First-principles data

Sc3Bi2Se (space group P-3m1)
functional: DFT (r2SCAN)
logarithmic average phonon frequency ω_log: 16.2 meV
λ⟨ω²⟩ (r2SCAN): 102 meV²

Ga2SiO5 (space group Pnnm)
functional: DFT (r2SCAN)
elastic shear modulus: 73 GPa
Young's modulus E: 188 GPa

cementite (Fe3C) (space group Pnma), (111) surface
functional: DFT (r2SCAN)
surface energy per unit area: 2.25 J/m^2

Ca2La2O5(010) surface (space group Cmce)
functional: DFT (r2SCAN)
surface energy per unit area: 1.05 J/m^2

cubic Laves phase SrPd2
functional: r2SCAN, Reuss's bound at 300 K
Reuss bulk modulus KR at room temperature (r2SCAN): 85.6 GPa

Mg3Se2S (space group Cc)
functional: strained cells' levels (r2SCAN, without spin-orbit coupling)
CBM deformation potential E_def: 3.0 eV

MgCu2-type BaPt2
functional: DFT (r2SCAN)
B0: 116 GPa

NbAsO5 (space group C2/c)
functional: hybrid DFT (HSE06)
theoretical Eg^dir: 4.34 eV

HfSnO4 (space group Cmmm)
functional: Boltzmann equation in r2SCAN
off-diagonal share of the lattice thermal conductivity at room temperature from r2SCAN Boltzmann transport: 1.01 %
κph anisotropy ratio (max/min, 300 K, r2SCAN-BTE): 1.84
lattice contribution to the thermal conductivity along the least conducting axis at room temperature, calculated by solving the BTE with the r²SCAN functional: 25.40 W/mK
r2SCAN BTE mode-averaged phonon linewidth normalized by frequency at room temperature: 1.04 %
lattice thermal conductivity (κxx + κyy + κzz)/3 at room temperature (r2SCAN, BTE): 33.10 W/mK

Sb3OTe3 (space group P63/m)
functional: r2SCAN+rVV10
V/N: 30.2 Å3/atom

delafossite CuAlO2 (space group R-3m)
functional: PBEsol, with HSE06's band energies
acoustic-phonon resistivity share ρac/ρ for electrons (nearest 5%): 15 %
momentum relaxation time τm of electrons: 59 fs
mobility of electrons along the most favourable axis, calculated with full matrix elements: 240 cm²/Vs
abs(S) at ne = 10¹⁸ cm⁻³ (same model): 410 μV/K
DOS effective mass m*d of electrons with HSE06 band energies: 0.80 m_e
electron mobility perpendicular to the c axis in a tetragonal, trigonal or hexagonal crystal: 100 cm²/Vs

Zn2Si2AsP3 (space group C2)
functional: r2SCAN+rVV10
largest longitudinal-mode acousto-optic figure of merit: 14.08 10⁻¹⁵ s³/kg
maximum Brillouin figure of merit n⁷p²/(ρv): 113 10⁻⁹ m² s/kg
pressure coefficient of the mean refractive index: -3.06 10⁻³ per GPa
stress-optical constant C_max: 25.85 per TPa